Computed values

r2SCAN+rVV10 predicts that the reaction O-H* + GeCl4 → O-GeCl3* + HCl on amorphous HfO2 surface with an OH density of 6.7 nm⁻² (1.19 nm² supercell) (remark: not checked against measurements; one patch of a glass that a learned potential made) has a final-state energy with products adsorbed, relative to reactants at infinite separation of -0.89 eV, a ΔE, separated reactants → separated products of -0.52 eV and a desorption energy E_des of the gas-phase product of 0.37 eV.
transition-state theory on ωB97M-V//r2SCAN+rVV10 predicts that the reaction F* + HfCl4 → Cl* + HfFCl3 at a full inhibitor layer of (dimethylamino)trimethylsilane (bound by SiMe3(NMe2) → SiMe3(NMe2)*; 0.9 per nm²) on amorphous Al2O3 slab terminated by 7.2 F per nm² (lateral cell area 1.11 nm², under 10 Pa of gas) (remark: not checked against measurements; from a constrained structure, not a true saddle; one patch of a glass that a learned potential made; the slab has a lower form; with estimated vibrations) has a log10 of the site-normalized net reaction rate in s⁻¹ at 150 °C, with competing channels neglected of 1.2, a log10 of the site-normalized net reaction rate in s⁻¹ at 250 °C, with competing channels neglected of 3.9 and a log10 of the site-normalized net reaction rate in s⁻¹ at 350 °C, with competing channels neglected of 4.0.
transition-state theory on r2SCAN+rVV10 gives triisobutylaluminium adsorbed on a full inhibitor layer of aniline (bound by aniline → C6H6N* + ½ H2; 5.4 per nm²) on clean (111) surface of copper (1.48 nm² supercell) (remark: not checked against measurements; with estimated vibrations) a lg(k_des/s⁻¹), molecular desorption, T = 150 °C of 12.7.
optB88-vdW//r2SCAN+rVV10 predicts that the reaction [C6H6N]* + InMe3 → Me* + [C6H6N]InMe2 (InMe3 = trimethylindium) at a full inhibitor layer of aniline (bound by aniline → C6H6N* + ½ H2; 4.5 per nm²) on clean TiN (100) facet (1.78 nm² supercell) (remark: not checked against measurements) has a ΔE, separated reactants → separated products of 1.97 eV.
transition-state theory on optB88-vdW//r2SCAN+rVV10 gives the reaction [C4H9S]* + Mo(CO)6 → [C4H9S]Mo(CO)5* + CO at a full inhibitor layer of butanethiol (bound by BuSH → C4H9S* + ½ H2; 5.9 per nm²) on clean (110) surface of molybdenum (lateral cell area 1.54 nm², under 10 Pa of gas) (remark: not checked against measurements; a structure isn't fully relaxed; from a constrained structure, not a true saddle; with estimated vibrations) a log10 of the first-order rate constant for reaction of the adsorbed species, in s⁻¹, at 250 °C of -42.4.
rev-vdW-DF2//r2SCAN+rVV10 predicts that the reaction Si-H* + Hf(NEtMe)4 → Si-NEtMe* + HfH(NEtMe)3 (Hf(NEtMe)4 = tetrakis(ethylmethylamido)hafnium) on SiO2(101) (α-cristobalite, 4.9 Si-H/nm²) (1.63 nm² supercell) (remark: not checked against measurements) has a final-state energy with products adsorbed, relative to reactants at infinite separation of 0.03 eV, a ΔE, separated reactants → separated products of 0.17 eV and a desorption energy E_des of the gas-phase product of 0.13 eV.
r2SCAN+rVV10 predicts that the reaction Si-H* + Hf(MeCp)2Me(OMe) → Si-Hf(MeCp)2(OMe)* + CH4 (Hf(MeCp)2Me(OMe) = methoxo(methyl)bis(methylcyclopentadienyl)hafnium) on NH2/H-terminated Si(100)-(2×1) (one of each per dimer, all NH2 on the same side of the dimer row) (1.18 nm² supercell) (remark: not checked against measurements; the gaseous product is hardly bound there) has a final-state energy with products adsorbed, relative to reactants at infinite separation of -0.21 eV.
optB88-vdW//r2SCAN+rVV10 gives the reaction MoH2(C5H5)* + H2 → MoH3(C5H5)* + H* (with that H on an atom that held the fragment) on amorphous WO3 with 4.1 OH per nm² (a model of tungsten's native oxide), carrying the product of O-H* + MoCp2H2 → O-MoH2(C5H5)* + CpH (1.46 nm² supercell) (remark: not checked against measurements; a higher saddle may lie on the way; an unconfirmed saddle; one patch of a glass that a learned potential made) an activation energy E_a referenced to the adsorbed state of 0.92 eV and a transition-state energy relative to the separated reactants of 0.80 eV.
transition-state theory on HSE06-D3(BJ)//r2SCAN+rVV10 predicts that the reaction O-H* + Ru(cymene)(chd) → O-Ru(cymene)(chd·H)* (Ru(cymene)(chd) = (1,3-cyclohexadiene)(p-cymene)ruthenium) on amorphous Ta2O5 surface with an OH density of 4.7 nm⁻² (lateral cell area 1.27 nm², under 10 Pa of gas) (remark: r2SCAN+rVV10 missed its lab check on sticking probabilities; a lower path may exist; one patch of a glass that a learned potential made; other bonds change too; the product can fall back, so it assumes a further step that takes 1 s; the slab has a lower form) has a log10 of the site-normalized net reaction rate in s⁻¹ at 150 °C, with competing channels neglected of -7.9, a log10 of the site-normalized net reaction rate in s⁻¹ at 250 °C, with competing channels neglected of -6.9, a log10 of the site-normalized net reaction rate in s⁻¹ at 350 °C, with competing channels neglected of -8.1 and a log10 of the site-normalized net reaction rate in s⁻¹ at 450 °C, with competing channels neglected of -9.3.
rev-vdW-DF2//r2SCAN+rVV10 predicts that the reaction N-H* + HfCp(NMe2)3 → N-Hf(C5H5)(NMe2)2* + HNMe2 (HfCp(NMe2)3 = (cyclopentadienyl)tris(dimethylamido)hafnium) on β-Si3N4(0001) surface terminated with 6.0 Si-H and 6.0 NH groups per nm² (1.50 nm² supercell) (remark: not checked against measurements) has a ΔE, separated reactants → separated products of 0.21 eV.
r2SCAN+rVV10 gives the reaction Ru(acac)3 → Ru(acac)2* + acac* (Ru(acac)3 = tris(acetylacetonato)ruthenium) on hydroxylated monoclinic ZrO2 (-111) surface with a bridging OH density of 4.5 nm⁻² (1.33 nm² supercell) (remark: this method missed its lab check on barriers) a transition-state energy relative to the separated reactants of -0.50 eV.
transition-state theory on r2SCAN+rVV10 predicts that the reaction [C5H6O2]H* + CoCp2 → [C5H6O2]Co(C5H5)* + CpH (CoCp2 = bis(cyclopentadienyl)cobalt) at a full inhibitor layer of acetylacetone (enol) (bound by Hacac → C5H7O2* + ½ H2; 2.5 per nm²) on clean (0001) surface of ruthenium (lateral cell area 1.57 nm², under 10 Pa of gas) (remark: not checked against measurements; with estimated vibrations) has a log10(A / s⁻¹) for the reaction from the adsorbed state at 250 °C of 11.7 and a log10 of the first-order rate constant for reaction of the adsorbed species, in s⁻¹, at 250 °C of -6.1.
HSE06-D3(BJ)//r2SCAN+rVV10 predicts that the reaction [C2H5O]* + Ru(tmm)(CO)3 → [C2H5O]Ru(tmm)(CO)2* + CO (Ru(tmm)(CO)3 = tricarbonyl(trimethylenemethane)ruthenium) at a full inhibitor layer of ethanol (bound by EtOH + OH* → C2H5O* + H2O; 5.7 per nm²) on wurtzite CoO(0001) with 5.7 bridging OH per nm² (a model of cobalt's native oxide) (1.40 nm² cell) (remark: not checked against measurements; from a constrained structure, not a true saddle) has a transition-state energy relative to the separated reactants of 4.67 eV and an activation energy E_a referenced to the adsorbed state of 5.04 eV.
r2SCAN+rVV10 predicts that the reaction [C4H9O3P]H* + Hf(NMe2)4 → [C4H9O3P]Hf(NMe2)3* + HNMe2 (Hf(NMe2)4 = tetrakis(dimethylamido)hafnium) at a full inhibitor layer of butylphosphonic acid (bound by BuPO3H2 → PC4H10O3* + ½ H2; 5.4 per nm²), less one molecule per cell, on clean (0001) surface of cobalt (1.47 nm² supercell) (remark: not checked against measurements) has a final-state energy with products adsorbed, relative to reactants at infinite separation of 0.59 eV and a ΔE, separated reactants → separated products of 0.50 eV.
optB88-vdW//r2SCAN+rVV10 predicts that the reaction [C4H9S]* + MoCl5 → Cl* + [C4H9S]MoCl4 at a full inhibitor layer of butanethiol (bound by BuSH → C4H9S* + ½ H2; 6.1 per nm²), less one molecule per cell, on clean (110) surface of tungsten (1.48 nm² supercell) (remark: not checked against measurements; the reference layer relaxed to a lower form) has a ΔE, separated reactants → separated products of 0.08 eV.
rev-vdW-DF2//r2SCAN+rVV10 gives bis(ethylcyclopentadienyl)ruthenium adsorbed on Ge(100)-(2×1):H with one H per dimer atom (1.28 nm² supercell) (remark: not checked against measurements) an E_ads of the molecule (negative = bound) of -0.61 eV.
optB88-vdW//r2SCAN+rVV10 predicts that the reaction MoF6 → MoF5* + F* (with one of the surface's O pulled off it and onto the Mo) on amorphous InGaZnO4 with 6.9 OH per nm² (1.16 nm² cell) (remark: r2SCAN+rVV10 missed its lab check on barriers; a lower, reacted state exists; an approximate top, which may be no true saddle; includes a rearrangement of the surface; one patch of a glass that a learned potential made; other bonds change too; the saddle covers only part of the step; the saddle may be that of another motion; the slab has a lower form) has an activation energy E_a referenced to the adsorbed state of 0.08 eV.
r2SCAN+rVV10 gives the reaction SiMe3(NMe2) → SiMe3* + NMe2* (SiMe3(NMe2) = (dimethylamino)trimethylsilane) on uncovered cubic TaN(100) in a distorted form (1.54 nm² supercell) (remark: this method missed its lab check on barriers; a structure isn't fully relaxed; the ideal slab's distortion is peculiar to this cell; the saddle may be that of another motion) an activation energy E_a referenced to the adsorbed state of 0.38 eV and a transition-state energy relative to the separated reactants of -1.06 eV.
transition-state theory on optB88-vdW//r2SCAN+rVV10 gives tricarbonyl(2,3-dimethylbutadiene)ruthenium adsorbed on clean (010) surface of orthorhombic NiSi (Pnma, b < a and b < c) (1.13 nm² supercell) (remark: not checked against measurements; a lower, reacted state exists; includes a rearrangement of the surface; the slab has a lower form) an Arrhenius activation energy for molecular desorption (250 °C) of 1.80 eV, a lg(k_des/s⁻¹), molecular desorption, T = 150 °C of 0.3, a lg(k_des/s⁻¹), molecular desorption, T = 250 °C of 4.4, a lg(k_des/s⁻¹), molecular desorption, T = 350 °C of 7.1 and a lg(k_des/s⁻¹), molecular desorption, T = 450 °C of 9.1.
transition-state theory on rev-vdW-DF2//r2SCAN+rVV10 (no better than guessing on published processes) predicts that the initial uptake of (cyclopentadienyl)tris(dimethylamido)hafnium with no inhibitor on O(0.25 ML, hcp, 2×2)/Ru(0001) versus a-SiO2 with 4.1 OH/nm² (gas-phase precursor at a pressure of 10 Pa) (remark: this method missed its lab check on sticking probabilities; first steps on ideal surfaces, not a film's selectivity; one patch of a glass that a learned potential made; the slab has a lower form; this approach missed its lab check on selectivity; uptake on O-covered Ru may be too high) has a log10(rate on O-covered Ru / rate on SiO2) at 150 °C of 0.0, a log10(rate on O-covered Ru / rate on SiO2) at 250 °C of 0.0 and a log10(rate on O-covered Ru / rate on SiO2) at 350 °C of 0.0.